Within r2SCAN, Mn10FeCo [Cmmm, #65] (2/2 SL) (remark: doubtful: it relaxed to a cell whose proportions differ from the given one's by over 8%) is found to have a formation energy of 0.06 eV per atom.

CsLaCdS3 [Cmcm, #63] was studied in AM05 (remark: doubtful: it includes the strain energy of another functional's geometry), where its formation energy equals -1.58 eV per atom.

Within PBEsol, Ti2Ru3BiSb [R3m, #160] (1/1 SL) (remark: doubtful: the gap is so narrow that the bands may be inverted) is found to have a mean electron effective mass of 0.65 electron masses.

Cr4AsP [P4/mmm, #123] (1/1 SL) was studied in PET-OMat-S (machine-learned potential) (remark: not the ground state), where its shear modulus (Hill average) equals 63.09 GPa, its Young's modulus (Hill average) equals 166.1 GPa, its Poisson's ratio (Hill average) equals 0.316, its longitudinal speed of sound in a polycrystal equals 6.291 km/s, its transverse speed of sound in a polycrystal equals 3.262 km/s and its elastic Debye temperature equals 444.2 K.